HSE06 gives Nb1 Pd1 Rh2 (P4/mmm, no. 123) a N(E) within ~0.4 eV of EF of 0.500 states/eV per atom.
HISS gives the (100) facet of Cu3 Ni1 (I4/mmm, no. 139) (t_film = 7.1 Å) a workfunction of 4.5 eV.
SOGGA predicts that substitutional niobium on the tantalum site (Nb_{Ta}) in Pt1 S6 Sn1 Ta1 (P1, no. 1) (on 1 of 4 sublattice sites) (remark: doubtful: it includes the strain energy of another functional's geometry) has a substitutional energy of -0.6 eV.
LDA gives a neutral indium vacancy (V_{In}) in Co3 In2 O8 (C2/m, no. 12) (26-atom simulation cell, with respect to the elemental phases) (remark: doubtful: it includes the strain energy of another functional's geometry) a defect formation enthalpy ΔHf of 5.3 eV.
DSH predicts that W substituting for Ca in CaGa4O7 (C2/c) (1 in 4) (remark: doubtful: the moment doesn't fit the electron count, so bands are partly filled on this k-mesh) has a calculated largest eigenvalue gap in the neighborhood of the Fermi level of 2.620 eV, a calculated occupied-unoccupied gap of 0.000 eV, a total magnetic moment per cell of 3.25 μB and a maximum spin magnetic moment on a single atom of 1.715 μB.
r²SCAN predicts that the (010) surface of KRuPb2O6 (P21/c) (12.5 Å film) has a magnetization M of 0.2 μB per atom.
LDA gives GeTe2 (germanium ditelluride) (I-42d, no. 122) a calculated occupied-unoccupied gap of 0.000 eV.
HSE06+D3 gives a 2D form of F6 Mg1 Mo1 (C2/m, no. 12) (number of layers: 1) an energy of cleavage of 0.2 J/m².